Computed values

With r²SCAN+rVV10, we obtain for the etch step CCl4(g) → CCl3 (near the surface, with no covalent bond to it) + Cl (on 2 Zr), where the CCl3 is held as a cation (CCl4 breaking its C-Cl bond) on pristine monoclinic ZrO2(001) (1.07 nm² cell) (remark: the saddle may be that of another motion; the surface is metastable, as it has a lower form) an interatomic Cl-C distance in the activated complex (bond cleaved by the reaction) of 3.07 Å and an ω_imag at the TS, lower bound on its absolute value of 46 cm^-1.